Simulation summary

Within GGA-PBEsol, Cr2CGe (space group P63/mmc) (on the lattice of Ti2CGe) is found to have a magnetization M of 0.6 μ_B/atom.